Simulation summary

1. InAlPSb (space group Pmm2), +2.25% [100] uniaxial strain: PBEsol energy relative to the unstrained cell 3.394 meV/atom, uniaxial stress, positive in tension 1.778 GPa
2. Ru$_{3}$Pt (space group Imm2), biaxially strained by +2.25% in the (001) plane, cell otherwise fixed: PET-OMAD-S (machine-learned potential) energy relative to the unstrained cell 30.07 meV/atom, mean in-plane stress, positive in tension 14.79 GPa